First-principles data

We ran HSE06 on monoclinic BiBr8CsPb2 (#10) and found that its calculated minimum vertical gap between the valence and conduction bands is 3.15 eV, its calculated SOC-corrected band gap is 2.07 eV and its calculated Eg^dir (with SOC) is 2.32 eV.